Calculated properties

[r2SCAN] amorphous InGaZnO4 (cooled at 3 K/ps), O atom (bonded to 1 In, 1 Ga and 2 Zn; 3.32 Å from the defect) at interstitial H (charge -1; as a hydroxyl; nearest metals Zn at 2.3 Å, Zn at 2.6 Å, Zn at 2.6 Å, In at 2.7 Å and Zn at 2.9 Å) (remark: not checked against measurements; a learned potential made the glass; metals trap two of the electrons, and in HSE06 such forms are almost never as stable as charge +1; includes a lasting rearrangement of the glass; without the cell's charged background, about 0.2 eV higher per unit of positive charge; with the core hole its sign may differ): initial-state chemical shift of the O 1s binding energy from its mean in the defect-free film = -0.04 eV, initial-state contribution to the O 1s binding energy shift, referenced to the same atom with no defect present = -0.04 eV
[r2SCAN] amorphous multicomponent oxide with In, Ga and Zn cations in a mole ratio of 1:3:2, Ga atom (bonded to 4 O at 1.79 to 1.91 Å), defect-free, quenched sample 1 (remark: such values missed their lab check; a learned potential made the glass): ⁷¹Ga QCC (C_Q) = 16.8 MHz, EFG asymmetry parameter η = 0.51
[r2SCAN] Cl interstitial in amorphous In-Zn-O (In:Zn = 5:1), at a site where it rests at charge -1 as a chloride ion, with Cl bonded to In at 2.45 Å, In at 2.56 Å, Fermi level at the conduction band minimum, against ½Cl2 (remark: a learned potential made the glass; not checked against measurements; one site in one model): E_f (q = -1) = -0.36 eV
[r2SCAN] monoclinic hafnium oxide in P21/c, interstitial N complexed with interstitial H (N_{i}–H_{i}), charge 0, C1 symmetry, local vibrational mode: the 4th highest of 4, mainly a stretch of O-N: fraction of the mode's kinetic energy localized on the defect's N atom = 0.50, fractional contribution to the kinetic energy of the mode from one oxygen atom located 1.48 Å from the defect nitrogen = 0.47
[PBEsol with a finer k-mesh on r2SCAN+rVV10 geometries] short-circuited TiN(111)/Hf0.5Zr0.5O2(001)/TiN(111) capacitor with a polar Pca2_1 film and Ti-terminated electrodes, 8 cation planes thick, ordered alloy, rock-salt TiN strained to fit the film, abrupt single-domain model, polarization counted from cubic fluorite, with 1/6 O added for each outermost cation at its top interface, polarized toward the top interface (remark: not checked against measurements; the reference film became distorted at an interface; includes any change in the interface's reconstruction): uncorrected change in energy on oxygen uptake by the stoichiometric interface, with O2 at 0 K as reference = -5.17 eV per O added
[rev-vdW-DF2 with spin-orbit coupling] 5-layer stack of WSe2 in AbA BcB CaC BcB CaC stacking, sites lettered from the bottom, anions in capitals (remark: not checked against measurements): CBM energy at 0.56 of the distance from Γ to K, referenced to the top-surface vacuum level = -4.158 eV, fraction of the CBM state localized on layer 1 from the bottom = 18 %, fraction of the CBM state localized on layer 2 from the bottom = 29 %, fraction of the CBM state localized on layer 3 from the bottom = 24 %, fraction of the CBM state localized on layer 4 from the bottom = 22 %, fraction of the CBM state localized on layer 5 from the bottom = 7 %
[PBE0-D3(BJ)/SMD//B3LYP-D4] the aqueous cleavage of the Si-C bond of SiF3-CH(SiH3)2 (a cluster model of SiC or SiCO) by OH⁻, 3 further explicit waters, etchant at 1 mol/L, associative path (remark: this method missed its lab check): free energy of activation ΔG_act (25 °C, max. rise from reactants or any prior minimum) = 121.3 kJ/mol, base-10 logarithm of the per-bond Eyring rate in s⁻¹ at 25 °C and an etchant concentration of 1 mol L⁻¹ = -8.5
[harmonic transition-state theory on RPBE//rev-vdW-DF2] Al(CH3)2Cl(ads) + TiCl4(ads) → Al(CH3)2Cl2(ads) + TiCl3(ads) on Al-terminated γ-TiAl(110) (remark: may include the slab's own magnetism; only an estimate, as no saddle converged): log10(kf/s⁻¹) at 200 °C, per site at unit coverages = 6.4, log10(kf/s⁻¹) at 300 °C, per site at unit coverages = 7.6, log10(kf/s⁻¹) at 400 °C, per site at unit coverages = 8.5, log10(k_rev/s⁻¹) at 300 °C, per site at unit coverages = 6.9
[rev-vdW-DF2] Cu_5 supported on non-terminated Ge(100) with a p(2×2) buckled-dimer structure, lowest form found, unreacted with the surface (remark: the same calculation in r2SCAN+rVV10 missed its lab check; may include a change of the surface itself; an atom lies within the surface): E_form per atom (vs. bulk metal) = 0.61 eV, Eb/n relative to isolated gas-phase atoms (positive = bound) = 2.99 eV, energy cost of dividing into two surface-bound clusters with 3 and 2 atoms = -0.03 eV
[r2SCAN + T-matrix and Boltzmann transport] 3C-SiC in F-43m, Mg on Si's site, charge -2, no free-carrier scattering (remark: this method missed its lab check on dopants that give free carriers; the defect's scattering is probably a little low; may not be converged in the phonon mesh): n_defect for a 10% reduction in κL at 300 K = 1.3e+19 per cm³, n_defect for a 50% reduction in κL at 300 K = 3.5e+20 per cm³
[PBE0-D3(BJ)//ωB97X-D3(BJ)] gaseous AlMe2F, name: fluorodimethylaluminium: VIE = 10.05 eV, adiabatic ionization potential = 9.47 eV
[transition-state theory on r2SCAN+rVV10] individual Pt atom on the (110) surface of Mo (remark: this method missed its lab check on barriers): adatom hop rate per path along the easy diffusion direction at 25 °C = 140 s⁻¹, adatom hop rate per path along the easy diffusion direction at 100 °C = 13000 s⁻¹, adatom hop rate per path along the easy diffusion direction at 250 °C = 2.4e+06 s⁻¹, adatom hop rate per path along the easy diffusion direction at 400 °C = 4.3e+07 s⁻¹
[vdW-DF2] HNEtMe adsorbed on bare W(110), coverage 0.88 per nm², intact (remark: the same calculation in r2SCAN+rVV10 missed its lab check): ΔE_ads (negative means binding) = -1.00 eV
[r2SCAN] a-GaZnO (Ga:Zn = 1:2), Ga atom (bonded to 5 O; 3.88 Å from the defect) at interstitial H (charge -1; as H on metal; nearest metals Zn at 1.7 Å, Zn at 1.7 Å, Zn at 2.6 Å, Ga at 2.6 Å and Zn at 3.4 Å) (remark: not checked against measurements; a learned potential made the glass; usually not the lowest form at this charge; without the cell's charged background, about 0.2 eV higher per unit of positive charge; with the core hole its sign may differ): initial-state chemical shift of the Ga 1s binding energy from its mean in the defect-free film = 0.42 eV, initial-state contribution to the Ga 1s binding energy shift, referenced to the same atom with no defect present = -0.03 eV
[scalar-relativistic LDA] Fe + Mo system (two neutral atoms in free space), lowest electronic state found, spin-unrestricted (remark: unlike r2SCAN's): difference between the numbers of majority- and minority-spin electrons at 1.1 Å = 2
[r2SCAN] amorphous In-Ga-Zn oxide (In:Ga:Zn = 2:1:1), O atom (bonded to 1 Ga and 2 Zn at 1.83 to 1.96 Å), defect-free, quenched sample 7 (remark: such values missed their lab check; a learned potential made the glass): ¹⁷O quadrupole coupling constant (C_Q) = 5.33 MHz, EFG asymmetry parameter η = 0.36